We ran r²SCAN on a Ga atom (bonded to 4 O; 2.85 Å from the defect) at interstitial H (charge -1; as a hydroxyl; nearest metals In at 2.7 Å, In at 2.8 Å, In at 2.8 Å, Ga at 2.8 Å and Ga at 2.9 Å) in low-density a-InGaZnO4 (ρ = 4.75 g/cm³) (remark: not checked against measurements; a learned potential made the glass; it may ionize in a larger cell; metals trap two of the electrons, and in HSE06 such forms are almost never as stable as charge +1; includes a lasting rearrangement of the glass; without the cell's charged background, about 0.2 eV higher per unit of positive charge; with the core hole its sign may differ) and found that its ΔEB(Ga 1s, initial state) with respect to the pristine-film Ga average is 0.26 eV and its Ga 1s binding energy shift in the initial-state approximation, relative to the same atom without the defect is 0.13 eV.